{"compound": "orthorhombic Ni2Lu3Ge3", "space_group": "Cmcm, No. 63", "system": "r2SCAN structure, axes a < b < c", "method": "PBEsol + Boltzmann transport with a constant mean free path", "remark": "the same calculation in r2SCAN missed its lab check; so anisotropic that a polycrystal's value can lie far from the mean", "ordinary weak-field Hall coefficient at 295 K (negative if electron-like) (field along a) [×10⁻¹⁰ m³/C]": -2.82, "ordinary weak-field Hall coefficient at 295 K (negative if electron-like) (field along b) [×10⁻¹⁰ m³/C]": 6.68, "ordinary weak-field Hall coefficient at 295 K (negative if electron-like) (field along c) [×10⁻¹⁰ m³/C]": 9.71, "ordinary weak-field Hall coefficient at 295 K (negative if electron-like) (averaged over directions) [×10⁻¹⁰ m³/C]": 4.53}
{"compound": "orthorhombic Cu4Sc3Si4", "space_group": "Immm, No. 71", "system": "r2SCAN structure, axes a < b < c", "method": "r²SCAN + Boltzmann transport with a constant mean free path", "remark": "this method missed its lab check; a component's sign depends on the scattering that is assumed; so anisotropic that a polycrystal's value can lie far from the mean", "ordinary weak-field Hall coefficient at 295 K (negative if electron-like) (field along a) [×10⁻¹⁰ m³/C]": 7.70, "ordinary weak-field Hall coefficient at 295 K (negative if electron-like) (field along b) [×10⁻¹⁰ m³/C]": 1.20, "ordinary weak-field Hall coefficient at 295 K (negative if electron-like) (field along c) [×10⁻¹⁰ m³/C]": 12.5, "ordinary weak-field Hall coefficient at 295 K (negative if electron-like) (averaged over directions) [×10⁻¹⁰ m³/C]": 7.14}
{"compound": "CsCl-type RuSc", "method": "RPBE + Boltzmann transport with electron-phonon scattering", "remark": "the same calculation in r2SCAN missed its lab check on Hall coefficients for a constant mean free path", "ordinary weak-field Hall coefficient at 295 K (negative if electron-like) [×10⁻¹⁰ m³/C]": 0.877, "phonon-limited Hall mobility at 295 K [cm²/(V s)]": 10}
{"compound": "hexagonal TaInS2", "space_group": "P-6m2, No. 187", "system": "r2SCAN structure", "method": "HSE06 + Boltzmann transport with a constant mean free path", "remark": "the same calculation in r2SCAN missed its lab check; a component's sign depends on the scattering that is assumed; so anisotropic that a polycrystal's value can lie far from the mean", "ordinary weak-field Hall coefficient at 295 K (negative if electron-like) (field along a) [×10⁻¹⁰ m³/C]": 5.53, "ordinary weak-field Hall coefficient at 295 K (negative if electron-like) (field along c) [×10⁻¹⁰ m³/C]": 2.76, "ordinary weak-field Hall coefficient at 295 K (negative if electron-like) (averaged over directions) [×10⁻¹⁰ m³/C]": 4.61}